Calculated properties

[r2SCAN] orthorhombic Y2Au3Ge (Pmm2): formation energy = -0.86 eV/atom
[r2SCAN] hexagonal Au10In3 (P6_3/m): plasma frequency = 6.97 eV, rms Fermi velocity = 10.9 ×10⁵ m/s, resistivity times mean free path = 11.7 ×10⁻¹⁶ Ω m², lowest plasma frequency = 6.01 eV, highest plasma frequency = 8.56 eV, resistivity times mean free path along best axis = 8.29 ×10⁻¹⁶ Ω m²
[r2SCAN] orthorhombic V3CrMn (Cmcm): electrons per atom (filled shells, V 3d) = 3.9, band centre from the Fermi level (filled shells, V 3d) = -1.66 eV, electrons per atom (filled shells, Cr 3d) = 5.3, band centre from the Fermi level (filled shells, Cr 3d) = -1.70 eV, electrons per atom (filled shells, Mn 3d) = 5.9, band centre from the Fermi level (filled shells, Mn 3d) = -2.02 eV
[r2SCAN] Sr2Pd4PtSn3 (P-4m2): formation energy = -0.68 eV/atom
[r²SCAN+rVV10] monoclinic KBiZnSe3 (P2_1/m): mean Bader basin volume (K) = 21.5 Å³, mean Bader basin volume (Bi) = 23.6 Å³, mean Bader basin volume (Zn) = 14.2 Å³, mean Bader basin volume (Se) = 36.4 Å³
[r²SCAN+U shifted to the HSE06 gap] orthorhombic VPO4 (Pnma): refractive index at 589 nm (along a) = 1.85, refractive index at 589 nm (along b) = 1.78, refractive index at 589 nm (along c) = 1.86
[r2SCAN] Ta4Co2N (Fd-3m): plasma frequency = 1.60 eV, rms Fermi velocity = 1.64 ×10⁵ m/s, resistivity times mean free path = 35.8 ×10⁻¹⁶ Ω m², spin polarisation of current = -32 %
[r2SCAN] monoclinic K2Zn2Si8O19 (C2): mean Bader charge (K) = 0.89 e, mean Bader charge (Zn) = 1.35 e, mean Bader charge (Si) = 3.35 e, mean Bader charge (O) = -1.65 e